First-principles data

Crystal; Symmetry; Functional; Ta 5d partial density of states at the Fermi level per eV per Ta atom; Nb 4d partial density of states at the Fermi level per eV per Nb atom; Ni 3d partial density of states at the Fermi level per eV per Ni atom
NbNiTa; Fddd; DFT (r2SCAN); 1.16; 1.18; 0.57